DFT (r2SCAN) gives an O atom (bonded to 1 In, 2 Ga and 1 Zn; 3.55 Å from the defect) at interstitial H (charge -1; as H on metal; nearest metals In at 1.8 Å, In at 2.0 Å, Ga at 2.8 Å, Zn at 3.3 Å and Zn at 3.4 Å) in amorphous In-Ga-Zn oxide (In:Ga:Zn = 4:2:3) (remark: not checked against measurements; a learned potential made the glass; usually not the lowest form at this charge; includes a lasting rearrangement of the glass; without the cell's charged background, about 0.2 eV higher per unit of positive charge; with the core hole its sign may differ) an initial-state O 1s binding-energy shift (relative to its element's mean in the defect-free film) of 0.80 eV and an initial-state O 1s binding-energy shift (relative to the same atom without the defect) of 0.02 eV.
DFT (r2SCAN) predicts that an O atom (bonded to 1 In, 1 Ga and 2 Zn; 3.53 Å from the defect) at an O vacancy (charge 0; the missing O was bonded to 1 In, 1 Ga and 2 Zn; nearest metals Zn at 1.7 Å, In at 1.7 Å, Ga at 2.0 Å, Zn at 2.4 Å and Zn at 3.5 Å) in amorphous phase of In-Ga-Zn-O with 2:1:3 cation stoichiometry (remark: not checked against measurements; a learned potential made the glass; it may ionize in a larger cell; includes a lasting rearrangement of the glass; with the core hole its sign may differ) has an initial-state O 1s binding-energy shift (relative to its element's mean in the defect-free film) of 0.28 eV and an initial-state O 1s binding-energy shift (relative to the same atom without the defect) of 0.07 eV.
DFT (r2SCAN) gives an O atom (bonded to 1 In and 2 Ga; 3.29 Å from the defect) at interstitial H (charge -1; as H on metal; nearest metals Ga at 1.5 Å, In at 3.0 Å, In at 3.0 Å, Ga at 3.1 Å and Ga at 3.2 Å) in amorphous In-Ga-O with In:Ga = 1:2 (remark: not checked against measurements; a learned potential made the glass; usually not the lowest form at this charge; without the cell's charged background, about 0.2 eV higher per unit of positive charge; with the core hole its sign may differ) an initial-state O 1s binding-energy shift (relative to its element's mean in the defect-free film) of -0.05 eV and an initial-state O 1s binding-energy shift (relative to the same atom without the defect) of -0.07 eV.
DFT (r2SCAN) gives an O atom (bonded to 2 In and 1 Zn; 2.90 Å from the defect) at an O vacancy holding two H (charge 0; as two H on metals; the missing O was bonded to 3 In and 1 Ga; nearest metals Ga at 1.9 Å, In at 2.3 Å, In at 2.6 Å, In at 2.6 Å and Ga at 3.3 Å) in amorphous phase of In-Ga-Zn-O with 2:1:2 cation stoichiometry (remark: not checked against measurements; a learned potential made the glass; with the core hole its sign may differ) an initial-state O 1s binding-energy shift (relative to its element's mean in the defect-free film) of -0.53 eV and an initial-state O 1s binding-energy shift (relative to the same atom without the defect) of 0.10 eV.
DFT (r2SCAN) gives an O atom (bonded to 4 Zn; 3.76 Å from the defect) at interstitial H (charge -1; as H on metal; nearest metals Zn at 1.7 Å, In at 1.8 Å, Zn at 2.9 Å, Ga at 3.2 Å and In at 3.4 Å) in amorphous InGaZnO4 (cooled at 270 K/ps) (remark: not checked against measurements; a learned potential made the glass; usually not the lowest form at this charge; includes a lasting rearrangement of the glass; without the cell's charged background, about 0.2 eV higher per unit of positive charge; with the core hole its sign may differ) an initial-state O 1s binding-energy shift (relative to its element's mean in the defect-free film) of 0.48 eV and an initial-state O 1s binding-energy shift (relative to the same atom without the defect) of 0.20 eV.
DFT (r2SCAN) predicts that an O atom (bonded to 1 Ga and 2 Zn; to 3 Zn without the defect; 3.25 Å from the defect) at interstitial H (charge -1; as a hydroxyl; nearest metals Zn at 2.3 Å, Zn at 2.4 Å, Zn at 2.8 Å, Zn at 2.8 Å and In at 2.8 Å) in amorphous phase of In-Ga-Zn-O with 5:1:6 cation stoichiometry (remark: not checked against measurements; a learned potential made the glass; it may ionize in a larger cell; metals trap two of the electrons, and in HSE06 such forms are almost never as stable as charge +1; includes a lasting rearrangement of the glass; without the cell's charged background, about 0.2 eV higher per unit of positive charge; with the core hole its sign may differ) has an initial-state O 1s binding-energy shift (relative to its element's mean in the defect-free film) of -0.02 eV and an initial-state O 1s binding-energy shift (relative to the same atom without the defect) of 0.69 eV.
DFT (r2SCAN) predicts that an O atom (bonded to 4 Zn; 2.91 Å from the defect) at interstitial H (charge +1; as a hydroxyl; nearest metals Zn at 2.5 Å, Zn at 2.5 Å, Zn at 2.5 Å, Zn at 2.6 Å and Zn at 2.7 Å) in amorphous In-Zn-O with In:Zn = 1:3 (remark: not checked against measurements; a learned potential made the glass; without the cell's charged background, about 0.2 eV higher per unit of positive charge; with the core hole its sign may differ) has an initial-state O 1s binding-energy shift (relative to its element's mean in the defect-free film) of 0.12 eV and an initial-state O 1s binding-energy shift (relative to the same atom without the defect) of -0.11 eV.
DFT (r2SCAN) gives an O atom (bonded to 1 In, 1 Ga and 2 Zn; 2.93 Å from the defect) at an O vacancy holding one H (charge +1; as H on metal; the missing O was bonded to 1 Ga and 2 Zn; nearest metals Ga at 1.8 Å, Zn at 2.0 Å, Zn at 2.5 Å, Zn at 3.5 Å and Zn at 3.7 Å) in amorphous In-Ga-Zn oxide (In:Ga:Zn = 1:1:2) (remark: not checked against measurements; a learned potential made the glass; without the cell's charged background, about 0.2 eV higher per unit of positive charge; with the core hole its sign may differ) an initial-state O 1s binding-energy shift (relative to its element's mean in the defect-free film) of -0.34 eV and an initial-state O 1s binding-energy shift (relative to the same atom without the defect) of 0.17 eV.
DFT (r2SCAN) predicts that an O atom (bonded to 3 In; 3.96 Å from the defect) at an O vacancy holding one H (charge -1; as H on metal; the missing O was bonded to 4 In; nearest metals In at 1.8 Å, In at 2.0 Å, In at 2.6 Å, In at 2.8 Å and In at 3.4 Å) in amorphous phase of In-Ga-Zn-O with 4:1:1 cation stoichiometry (remark: not checked against measurements; a learned potential made the glass; it may ionize in a larger cell; metals trap two of the electrons, and in HSE06 such forms are almost never as stable as charge +1; without the cell's charged background, about 0.2 eV higher per unit of positive charge; with the core hole its sign may differ) has an initial-state O 1s binding-energy shift (relative to its element's mean in the defect-free film) of 0.09 eV and an initial-state O 1s binding-energy shift (relative to the same atom without the defect) of 0.29 eV.
DFT (r2SCAN) predicts that an O atom (bonded to 2 In, 1 Ga and 1 Zn; 3.61 Å from the defect) at interstitial H (charge -1; as H on metal; nearest metals In at 1.7 Å, Ga at 1.9 Å, Zn at 2.9 Å, Ga at 3.0 Å and Ga at 3.2 Å) in amorphous phase of In-Ga-Zn-O with 3:1:2 cation stoichiometry (remark: not checked against measurements; a learned potential made the glass; usually not the lowest form at this charge; without the cell's charged background, about 0.2 eV higher per unit of positive charge; with the core hole its sign may differ) has an initial-state O 1s binding-energy shift (relative to its element's mean in the defect-free film) of -0.20 eV and an initial-state O 1s binding-energy shift (relative to the same atom without the defect) of -0.32 eV.
DFT (r2SCAN) gives an O atom (neighbours In at 2.18 Å (which has 5 O), In at 2.20 Å (6 O), In at 2.22 Å (5 O), In at 2.40 Å (6 O); 2.4 Å from the defect) at an O vacancy holding one H (charge +1; as H on metal; the missing O was bonded to 4 In; nearest metals In at 2.0 Å, In at 2.4 Å, In at 2.5 Å, In at 2.6 Å and In at 3.2 Å) in amorphous In-Ga-O with In:Ga = 3:1 (remark: not checked against measurements; a learned potential made the glass; without the cell's charged background, about 0.2 eV higher per unit of positive charge; with the core hole its sign may differ) an initial-state O 1s binding-energy shift (relative to its element's mean in the defect-free film) of 0.23 eV and an initial-state O 1s binding-energy shift (relative to the same atom without the defect) of 0.24 eV.
DFT (r2SCAN) gives an O atom (bonded to 3 In and 1 Zn; 3.92 Å from the defect) at an O vacancy holding one H (charge +1; as H on metal; the missing O was bonded to 1 In and 3 Zn; nearest metals Zn at 1.9 Å, Zn at 2.0 Å, Zn at 2.2 Å, In at 2.4 Å and Zn at 3.0 Å) in amorphous In-Zn-O with In:Zn = 1:1 (remark: not checked against measurements; a learned potential made the glass; without the cell's charged background, about 0.2 eV higher per unit of positive charge; with the core hole its sign may differ) an initial-state O 1s binding-energy shift (relative to its element's mean in the defect-free film) of -0.51 eV and an initial-state O 1s binding-energy shift (relative to the same atom without the defect) of -0.06 eV.
DFT (r2SCAN) predicts that an O atom (bonded to 1 In, 2 Ga and 1 Zn; 3.75 Å from the defect) at interstitial H (charge -1; as H on metal; nearest metals Zn at 1.6 Å, Ga at 2.6 Å, Ga at 2.7 Å, Ga at 3.1 Å and Ga at 3.1 Å) in amorphous phase of In-Ga-Zn-O with 2:3:1 cation stoichiometry (remark: not checked against measurements; a learned potential made the glass; usually not the lowest form at this charge; without the cell's charged background, about 0.2 eV higher per unit of positive charge; with the core hole its sign may differ) has an initial-state O 1s binding-energy shift (relative to its element's mean in the defect-free film) of -0.11 eV and an initial-state O 1s binding-energy shift (relative to the same atom without the defect) of -0.17 eV.
DFT (r2SCAN) predicts that an O atom (bonded to 3 In and 1 Ga; 3.53 Å from the defect) at an O vacancy holding one H (charge +1; as H on metal; the missing O was bonded to 1 In and 2 Ga; nearest metals Ga at 1.7 Å, In at 2.2 Å, Ga at 2.8 Å, In at 3.4 Å and Ga at 3.6 Å) in amorphous In-Ga oxide (In:Ga = 1:1) (remark: not checked against measurements; a learned potential made the glass; includes a lasting rearrangement of the glass; without the cell's charged background, about 0.2 eV higher per unit of positive charge; with the core hole its sign may differ) has an initial-state O 1s binding-energy shift (relative to its element's mean in the defect-free film) of -0.02 eV and an initial-state O 1s binding-energy shift (relative to the same atom without the defect) of -0.21 eV.
DFT (r2SCAN) predicts that an O atom (bonded to 2 Ga and 1 Zn; 3.08 Å from the defect) at an O vacancy holding two H (charge 0; as two H on metals; the missing O was bonded to 2 Ga and 2 Zn; nearest metals Zn at 1.8 Å, Ga at 2.0 Å, Ga at 2.1 Å, Zn at 2.3 Å and Ga at 3.3 Å) in amorphous Ga-Zn-O with Ga:Zn = 5:1 (remark: not checked against measurements; a learned potential made the glass; with the core hole its sign may differ) has an initial-state O 1s binding-energy shift (relative to its element's mean in the defect-free film) of -0.32 eV and an initial-state O 1s binding-energy shift (relative to the same atom without the defect) of 0.14 eV.
DFT (r2SCAN) predicts that an O atom (bonded to 3 In and 1 Zn; 3.49 Å from the defect) at an O vacancy holding one H (charge -1; as H on metal; the missing O was bonded to 3 In and 1 Zn; nearest metals In at 1.9 Å, Zn at 2.3 Å, In at 2.3 Å, In at 2.5 Å and In at 3.7 Å) in amorphous In-Ga-Zn oxide (In:Ga:Zn = 5:1:3) (remark: not checked against measurements; a learned potential made the glass; it may ionize in a larger cell; metals trap two of the electrons, and in HSE06 such forms are almost never as stable as charge +1; without the cell's charged background, about 0.2 eV higher per unit of positive charge; with the core hole its sign may differ) has an initial-state O 1s binding-energy shift (relative to its element's mean in the defect-free film) of 0.07 eV and an initial-state O 1s binding-energy shift (relative to the same atom without the defect) of -0.13 eV.